First-principles data

Formula & Symmetry & System & Theory & Remark & Result \\
\hline
bare Pt(111) surface & - & band of the Hf-Cl stretch of Cl bonded to Hf (2 modes per cell) at the reacting site after the step HfCl4 → HfCl3* + Cl*, cell area 1.1 nm² & r2SCAN+rVV10 & the product may have lower forms & mean bond length ⟨r⟩ of the stretching bonds 2.331 Å; Cartesian harmonic force constant k coupling the two atoms along their bond 12.9 eV/Å² \\
Si(100)-(2×1), with one F on each dimer atom & - & N atom (in C2H6N; bonded to 2 C, and to Si of the surface) of reacted HfCp(NMe2)3 (split into C9H17FHfN2 (with F from the slab, with no bond to the surface) and C2H6N (on Si)), coverage 0.85 per nm² & HSE06 ΔSCF on r2SCAN+rVV10 geometries & its lab check passed, but had no case like this; other products may be lower & N 1s core ionization energy (relative to the vacuum level of the surface with no adsorbate, calibrated using one experimental peak) 404.03 eV \\
otherwise H-covered Ge(001)-2×1 & - & reaction SnH2* → Sn* + H2(g) (elimination from an adsorbed fragment; the group's H leaves with one of its own H atoms) bridging neighbouring atoms of two dimers in one row (Ge and Ge), 2.56 nm² cell & HSE06-D3(BJ)//r2SCAN+rVV10 with a CCSD(T) cluster correction & not checked against measurements & forward activation energy 1.70 eV; Ea,rev (from adsorbed products) 1.41 eV \\
α-quartz silica & - & Al substitutional on Si next to H in an interstitial position (Al_Si–H_i), μ_tot(q = 0) = 0 μB, μ_tot(q = -1) = 1 μB & HSE & one charge is never the lowest (negative U) & total mass-weighted distortion ΔQ (0/-1) 3.72 amu^½ Å; largest atom displacement on changing charge state, 0/-1 1.46 Å \\
Al2O3/Ge(001) interface & - & Ge atom (bonded to 1 N at 1.92 Å and 3 Ge at 2.49 to 2.57 Å; bonded to the added N; 1.8 Å into the Ge from the interface) at a Ge dangling bond (backed by three Ge) with N in place of the Ge (charge -2; 1.2 Å into the Ge from the interface) in a stack & PBEsol ΔSCF on HSE06 geometries & atoms' shifts narrowly missed their lab check; one small model of the interface & germanium 2p core-electron binding energy relative to its average inside the Ge with the defect absent -0.29 eV; initial-state part of ΔEB(Ge 2p) w.r.t. the mean EB of interior sites in the Ge with the defect absent -0.19 eV; core-hole relaxation contribution to the Ge 2p photoelectron binding-energy shift, with zero at the mean line inside the defect-free germanium -0.10 eV \\
wurtzite gallium nitride & P6_3mc & Ca substitutional on Ga next to F in an interstitial position (Ca_Ga–F_i), charge -1, spin 1/2, about C1 symmetry, nucleus: F with 3 Ga at 2.00 to 2.19 Å, 1 Ca at 2.19 Å and 1 N at 2.25 Å, part of the defect, 2.25 Å from the atom with the most spin & HSE & in a test radical the isotropic part was over 25% off the all-electron value & isotropic ¹⁹F hyperfine coupling constant 79.3 MHz; anisotropic ¹⁹F hyperfine constant b (A∥ = a + 2b) 75.7 MHz \\
tetragonal molybdenum disilicide & I4/mmm & Bi diffusing by the vacancy mechanism, Si-site species + V_Si pair, chemical-potential range cut off by elemental precipitation or spontaneous vacancies, stability against other compounds not imposed & optB86b-vdW on r2SCAN geometries & the same calculation in r2SCAN missed its lab check; may not be converged with the cell's size; diffusion in real samples may be far faster & activation energy for diffusion including vacancy formation in the molybdenum-rich limit 1.46 eV; activation energy for diffusion including vacancy formation in the silicon-rich limit 2.15 eV \\
uncoated rutile-phase TiO2(110) & - & ordered monolayer of the thiol C11H24OS (R-SH → RS* + H*, R = 11-hydroxyundecyl, H* on a surface anion), areal density 2.61 nm⁻², 1-molecule supercell & optB88-vdW on rev-vdW-DF2 geometries & this kind of calculation missed its lab check; sensitive to the slab's thickness; such changes were mostly too negative & work function change upon coating (vacuum level shift, no band bending) -1.36 eV \\
amorphous indium-gallium oxide (1:5 In:Ga) & - & O atom (bonded to 3 Ga; 3.93 Å from the defect) at interstitial H (charge -1; as a hydroxyl; nearest metals Ga at 2.3 Å, Ga at 2.5 Å, Ga at 2.6 Å, Ga at 2.7 Å and Ga at 2.7 Å) & r²SCAN & such values missed their lab check; a learned potential made the glass; metals trap two of the electrons, and in HSE06 such forms are almost never as stable as charge +1; includes a lasting rearrangement of the glass & oxygen-17 quadrupolar coupling C_Q 5.55 MHz; EFG tensor asymmetry 0.15 \\
monoclinic gallium oxide & - & C in an interstitial position (C_i) & DD-RSH-CAM & a lower state may be missing; this method missed its lab check & lowest stable charge state -2 e \\
zinc-blende ZnSe & F-43m & interstitial H, net spin 1 μB at charge 0 and 0 μB at charge -1 & HISS & one charge is never the lowest (negative U); one vibration describes it poorly; such barriers missed their lab check, and real ones can be far lower & classical barrier to electron trapping by the defect in charge state 0, from configuration-coordinate curves 0.07 eV; Eb (Marcus), electron capture, q = 0 0.03 eV; non-radiative hole-capture barrier by Marcus theory, starting from charge state -1 0.03 eV \\
amorphous In-Ga-Zn-O (In:Ga:Zn = 4:2:3) & - & In atom (with a share of the trapped electrons; neighbours O at 2.13, 2.20, 2.20 and 2.52 Å; nearest metal In at 2.96 Å; 4.1 Å from the defect) at an O vacancy holding one H (charge -1; as H on metal; the missing O was bonded to 1 In, 1 Ga and 1 Zn; nearest metals Ga at 1.8 Å, Zn at 2.5 Å, In at 2.6 Å, Zn at 3.0 Å and In at 3.5 Å) & r²SCAN & such values missed their lab check, which had only other elements; a learned potential made the glass; it may ionize in a larger cell; metals trap two of the electrons, and in HSE06 such forms are almost never as stable as charge +1 & QCC C_Q for In-115 -203 MHz; EFG tensor asymmetry 0.57 \\